| Formula | Symmetry | System | Theory | Change of the cell's net moment with one Al atom added [μB] |
|---|---|---|---|---|
| α-alumina | R-3c | interstitial aluminum (Al_{i}) | r2SCAN | 0.00 |
| Nb3B2 | P4/mbm | interstitial Al | r2SCAN | 0.00 |